First-principles data

[G0W0@r2SCAN (with r2SCAN's spin-orbit coupling added)] orthorhombic SrSnO3 (Pnma): computed least direct gap by G0W0 with spin-orbit coupling = 4.15 eV, computed excess of the least direct gap over the band gap by G0W0 with spin-orbit coupling = 0.06 eV
[r2SCANh] Zn8Ge8WTe7O48 (P312): net moment = 0.00 μB per atom